Calculations on RuNiZnGa (F-43m) with GGA-PBEsol yield a volume of 12.5 Å³/atom.
With HSE06, we obtain for intermetallic Pt₂Fe₇ (No. 162) (remark: doubtful: the cells may be in different spin or electronic states, so their differences needn't come from the stated change) a volume of 13.5 Å³/atom.
Calculations on intermetallic Ta₃W₄Mo (No. 25) with GGA-PBEsol yield a volume of 16.6 Å³/atom.
Calculations on the cesium rubidium copper antimonide Cs₃Rb₂CuSb₂ (No. 166) with r²SCAN yield a volume of 42.3 Å³/atom.